DFT results

- missing In atom near the Al2O3/InP(001) interface, In-terminated on the InP side, 6.5 Å into the InP from interface 1, the upper cation-terminated (001) face of InP against Al2O3, at a site bonded to 4 P: HSE06 (remark: one site in one model; a metastable level; this method missed its lab check) E_t − E_v (-2/-3), InP 1.02 eV, (-2/-3) charge transition level below the CBM of InP 0.30 eV, (-2/-3) charge transition level above the VBM of amorphous Al2O3 2.79 eV, (-2/-3) charge transition level below the CBM of amorphous Al2O3 2.64 eV